Formula & Symmetry & Functional & Result \\
\hline
CuBiO$_{3}$ & Pnma & r2SCAN & mean linear thermal expansion (100 K) 3.0 ppm/K; mean linear thermal expansion (200 K) 5.1 ppm/K; mean linear thermal expansion (300 K) 6.4 ppm/K; mean linear thermal expansion (400 K) 7.2 ppm/K; mean linear thermal expansion (500 K) 7.6 ppm/K; mean linear thermal expansion (700 K) 8.1 ppm/K \\
GaIn$_{7}$O$_{12}$ & C2/c & r2SCAN & mean linear thermal expansion (1000 K) 8.8 ppm/K; mean linear thermal expansion (1300 K) 8.9 ppm/K \\
Al$_{3}$GaAs$_{4}$ & P$\bar{4}$3m & r2SCAN & mean linear thermal expansion (1000 K) 6.0 ppm/K; mean linear thermal expansion (1300 K) 6.0 ppm/K \\
IrCa$_{4}$O$_{6}$ & R$\bar{3}$c & r2SCAN & mean linear thermal expansion (100 K) 6.2 ppm/K; mean linear thermal expansion (200 K) 10.9 ppm/K; mean linear thermal expansion (300 K) 12.7 ppm/K; mean linear thermal expansion (400 K) 13.6 ppm/K; mean linear thermal expansion (500 K) 14.0 ppm/K; mean linear thermal expansion (700 K) 14.4 ppm/K \\
GaFe$_{3}$Ge$_{2}$ & P6/mmm & r2SCAN & mean linear thermal expansion (100 K) 6.3 ppm/K; mean linear thermal expansion (200 K) 10.2 ppm/K; mean linear thermal expansion (300 K) 11.3 ppm/K; mean linear thermal expansion (400 K) 11.8 ppm/K; mean linear thermal expansion (500 K) 12.1 ppm/K; mean linear thermal expansion (700 K) 12.4 ppm/K \\
ScRu2 & P63/mmc & r2SCAN & mean linear thermal expansion (100 K) 5.2 ppm/K; mean linear thermal expansion (200 K) 7.3 ppm/K; mean linear thermal expansion (300 K) 7.9 ppm/K; mean linear thermal expansion (400 K) 8.1 ppm/K; mean linear thermal expansion (500 K) 8.3 ppm/K; mean linear thermal expansion (700 K) 8.4 ppm/K \\
AlCo$_{4}$Fe$_{3}$ & P4/mmm & r2SCAN & mean linear thermal expansion (1000 K) 9.4 ppm/K; mean linear thermal expansion (1300 K) 9.4 ppm/K \\
PbTi3O7 & P21/m & r2SCAN & mean linear thermal expansion (1000 K) 10.9 ppm/K; mean linear thermal expansion (1300 K) 11.0 ppm/K \\